{"formula": "KBS2O8", "sg": "P1", "xc": "r²SCAN", "magnetic moment [μB/atom]": 0.00}
{"formula": "calcite-type CrBO3", "xc": "r2SCAN+U", "spin polarisation of a current along its best direction [%]": 0.0, "largest altermagnetic splitting [eV]": 0.00, "mean altermagnetic splitting [eV]": 0.000, "lead of the best altermagnetic order over the best other [meV per magnetic atom]": -2.9}
{"formula": "KAlS2", "sg": "I-42d", "xc": "r2SCANh", "computed least direct gap [eV]": 5.02, "density [g/cm³]": 2.16, "energy above competing phases [meV/atom]": 55}
{"formula": "Rb2MgMnH6", "sg": "P-3m1", "xc": "r²SCAN", "volume [Å³/atom]": 15.5}